monoclinic In2TeS4 (space group C2/m, monoclinic) / rVV10 / E_form -0.43 eV atom⁻¹
tetragonal Zr-V-Rh compound Zr2VRh (space group P4/mmm, tetragonal) / PET-OMat-S (machine-learned potential) / E_form -0.35 eV atom⁻¹
Sr5CaAg4In2 (space group C2/m) / r²SCAN / E_form -0.34 eV atom⁻¹
MgTaNi2 (space group P4/mmm) / LDA (remark: doubtful: it includes the strain energy of another functional's geometry) / E_form -0.19 eV atom⁻¹
tetragonal In-Ti-Pt compound InTiPt6 (space group P4/mmm, tetragonal) / r2SCAN+SOC / E_form -0.69 eV atom⁻¹
rhombohedral Ba4N2HI (space group R-3m, rhombohedral) / GGA-PBEsol / E_form -0.89 eV atom⁻¹
tetragonal gold aluminum selenide AuAlSe2 (space group P42/m, tetragonal) / LDA / E_form -0.46 eV atom⁻¹
AlNbO4 (space group F-43m) / GGA-PBEsol / E_form -2.84 eV atom⁻¹
YLu5Al2O2 (space group I4/mmm) / r²SCAN / E_form -1.43 eV atom⁻¹
trigonal tin lead silicide SnPbSi (space group P-3m1, trigonal) / GGA-PBEsol / E_form 0.37 eV atom⁻¹
monoclinic ordered W0.5Mo0.5Ge0.5Si1.5 (space group Cm, monoclinic) / PET-OMAD-S (machine-learned potential) / E_form -0.42 eV atom⁻¹
orthorhombic PbSi4C5 (space group Imm2, orthorhombic) / PET-OMat-S (machine-learned potential) / E_form 0.16 eV atom⁻¹